Computed values

| compound | space group | system | functional | remark | result |
|---|---|---|---|---|---|
| MnAl | P4/mmm, #123 | - | PBEsol+DMFT | - | largest long-lived d-shell local moment in the paramagnetic state 1.943 Bohr magnetons; instantaneous d-shell moment (maximum over sites) 2.554 Bohr magnetons |
| GaVO4 | I-4, #82 | - | PBEsol | - | ε(0) 6 |
| BeZn3Te4 | I-42m | +1% biaxial strain in the (001) plane | PBEsol | - | average volume per atom 27 Å³ per atom |
| Sr2YAgSe4 | P2/m, #10 | - | r2SCAN | - | lowest zone-centre optic mode frequency (negative when imaginary) 23.13 cm-1; mean high-frequency relative permittivity 6.048; zero-frequency electronic refractive index (directional average) 2.459 |
| InGa5Se5S | Cm, #8 | - | HSE06+D3(BJ) | doubtful | electron band mass 0.34 m0 |
| Ti3C2Ga MAX phase | - | - | PBEsol | without LO-TO splitting | top zone-centre optical mode 673 cm-1 |
| Cs2PdF6 | P-3m1, #164 | - | r2SCAN | - | ε(0) 6 |
| Na2HgGeTeSSe2 | P1, #1 | - | HSE06 | - | formation enthalpy -0.6 eV/atom |
| Ga3PAs2 | P3m1, #156 | +1.5% uniaxial strain along [0001] | PBEsol | - | E_strain 1.913 meV per atom; uniaxial normal stress (compression negative) 2.079 GPa |
| Pt2AgGa2 | P-3m1 | - | r2SCAN | - | average volume per atom 17 Å³ per atom |
| InGaP2 | Cmmm, #65 | - | r2SCAN | - | average volume per atom 24 Å³ per atom |
| Y6NbS12 | R-3, #148 | - | PBEsol | - | near-Fermi-level density of states (DOS, window half-width ≈ 0.4 eV) 0.459 states/eV per atom; Hill shear modulus 12.73 GPa; Hill-averaged Young's modulus 36.00 GPa; second-order elastic constant C11 101.0 GPa; second-order elastic constant C12 70.34 GPa; second-order elastic constant C13 46.90 GPa |